r2SCAN predicts that YRh5 (P6/mmm) has a shortest Rh–Rh bond length of 2.59 Å and a dNN(Y–Rh) of 2.99 Å.
r²SCAN+U predicts that Cu2(SeO3)2·H2O (P21/c) has a dNN(H–O) of 0.98 Å, a dNN(Se–O) of 1.69 Å and a dNN(Cu–O) of 1.93 Å.
r2SCAN gives ZnAl2 (Pnma) a dNN(Zn–Al) of 2.78 Å.
r2SCAN gives Hf5FeZn4 (P4/mmm) a dNN(Hf–Fe) of 2.75 Å and a dNN(Hf–Zn) of 2.83 Å.
r2SCAN predicts that Y4SnPS2 (P2/m) has a dNN(Y–S) of 2.82 Å, a dNN(Y–P) of 2.84 Å and a dNN(Y–Sn) of 2.94 Å.
r2SCAN predicts that Sc3Ir2Ga (P4/mmm) has a dNN(Sc–Ir) of 2.77 Å and a dNN(Sc–Ga) of 2.87 Å.
r2SCAN gives Mg2NF (R-3m) a dNN(Mg–N) of 2.09 Å and a dNN(Mg–F) of 2.38 Å.
r2SCAN gives Ta2V4W5 (P-1) a dNN(V–W) of 2.60 Å, a dNN(Ta–V) of 2.66 Å and a shortest W–W bond length of 2.68 Å.
r2SCAN predicts that FePd2Pt8 (C2/m) has a dNN(Fe–Pt) of 2.69 Å, a shortest Pt–Pt bond length of 2.71 Å and a dNN(Pd–Pt) of 2.75 Å.
r²SCAN+rVV10 predicts that Rb5TlCl6 (C2/m) has a dNN(Tl–Cl) of 3.23 Å and a dNN(Rb–Cl) of 3.25 Å.
r²SCAN+U+rVV10 gives MoSBr3 (C2/c) a shortest S–S bond length of 2.01 Å, a dNN(Mo–S) of 2.45 Å and a dNN(Mo–Br) of 2.53 Å.
r2SCAN gives PuTiF7 (P21) a dNN(Ti–F) of 1.85 Å and a dNN(Pu–F) of 2.27 Å.